Computed values

Within r2SCAN ΔSCF on r2SCAN+rVV10 geometries, a surface Ga atom (bonded to 4 O, and to F of the adsorbate; 1.9 Å below the adsorbate-free surface's top heavy atom) beside reacted CF2 (split into CF (on Ga and O) and F (on Ga and Zn)) on bare non-crystalline InGaZnO4 (coverage 0.86 per nm²) (remark: its lab check passed, but had no case like this; one small patch, and a learned potential made the glass; other products may be lower) is found to have a ΔE_B(Ga 2p3/2) relative to the substrate line of 0.75 eV, a ΔBE_initial(Ga 2p3/2) vs. substrate peak of 0.32 eV and a core-hole screening contribution to the Ga 2p3/2 BE shift relative to the substrate signal of 0.43 eV.